Q: What does LAK give for TaTi₃Si₄ (Pmmm) (at 1.5 GPa)?
A: The DOS within ~0.2 eV of EF is 0.521 states/eV per atom.

Task: estimate the WC result for ZrPt₃Si₄ (Pm) (+3% biaxial strain in the (001) plane).
Answer: DOS within ~0.2 eV of EF 0.483 states/eV per atom